Formula  Symmetry  Case  Functional  Result
Cd1 I1 Mg1 P1  P3m1  -1% biaxial strain in the (0001) plane  r²SCAN+D3(BJ)  strain energy E_s 2.123 meV/atom; ⟨σ_∥⟩ (tension positive) -1.107 GPa
Mo1 O5 Sn1  P2_1/m  -  rev-vdW-DF2  mean atomic volume 12.7 Å³/atom